SrPtAs (P63/mmc); WC; density of states within about 0.2 eV of the Fermi level 0.648 states/eV per atom
BaO3 (Aea2), at 7.5 GPa; r2SCAN; longest distance from Ba to its first shell of neighbours 2.770 Å; change in volume -10.63 %